HSEsol run on ordered WTiGe1.5Si2.5 (P4mm, No. 99) finished: density of states within about 0.4 eV of the Fermi energy = 0.263 states/eV per atom
PBEsol run on ZrMo2N3 (P-6m2), on the lattice of ZrNb2N3 finished: density of states within about 0.4 eV of the Fermi energy = 0.560 states/eV per atom